Simulation summary

1. hafnium molybdenum phosphide HfMo₆P₄ (No. 187), at 6 GPa: MACE-MPA-0 (machine-learned potential) average volume per atom 14.1 A^3/atom
2. chromium titanium hydride CrTiH₅ (No. 71): r2SCAN meta-GGA average volume per atom 9.2 A^3/atom
3. CuZnHgBS4 (I-4): DFT (PBEsol) average volume per atom 17.4 A^3/atom
4. intermetallic CuIn₄ (No. 229): PET-OMat-S (machine-learned potential) average volume per atom 25.3 A^3/atom
5. aluminum gallium telluride AlGaTe₂ (No. 129): HSE06 hybrid DFT average volume per atom 24.8 A^3/atom
6. Cs₃NbSe₂Te₂ (No. 42): PET-OMat-S (machine-learned potential) average volume per atom 47.3 A^3/atom
7. SNF₃ (No. 62): HSE06+D3 (remark: doubtful: two programs disagree under rev-vdW-DF2) average volume per atom 15.3 A^3/atom
8. Al₂GeS (No. 122), at 6 GPa: HSE06 hybrid DFT average volume per atom 20.3 A^3/atom
9. Sc2InS (R-3m): HSE06 hybrid DFT average volume per atom 20.8 A^3/atom
10. tantalum niobium tin selenide Ta₂NbSnSe₈ (No. 25): rev-vdW-DF2 average volume per atom 23.4 A^3/atom
11. intermetallic Nb₃Al₂ (No. 127), at 5 GPa: PET-MAD-S 1.6 (machine-learned potential) average volume per atom 16.6 A^3/atom
12. Sn₂HfSSe₅ (No. 156): r²SCAN+rVV10 average volume per atom 25.5 A^3/atom
13. intermetallic La₅ZnPb₃ (No. 193), -0.8% biaxial strain in the (0001) plane: r2SCAN meta-GGA average volume per atom 32.2 A^3/atom
14. Ga₅P₃As₂ (No. 5), -1% biaxial strain in the (010) plane: GFN1-xTB (tight binding) average volume per atom 22.8 A^3/atom
15. Na₃Cl₂Br (No. 164): PBEsol+D3 average volume per atom 22.9 A^3/atom
16. intermetallic MoRu₃ (No. 25), +2% uniaxial strain along [010]: DFT (PBEsol) average volume per atom 13.9 A^3/atom